1. AsCaCs in P4/nmm: WC (remark: doubtful) hole mass (harmonic mean over directions) 1.053 m_e
2. ordered Ca₂Mg₀.₅Zn₀.₅O₃ in C2/m: PBEsol+D3 (remark: doubtful) hole mass (harmonic mean over directions) 1.420 m_e